According to r2SCAN+rVV10, a neutral Pb atom on Si's site in chlorine-terminated Si(001)-2×1 surface (periodic surface cell, 2.36 nm²) has a mean Pb-host bond distance (Pb in the 6th atomic layer) of 2.57 Å and a mean length of the Pb atom's bonds to the host (in the ninth atomic layer) of 2.57 Å.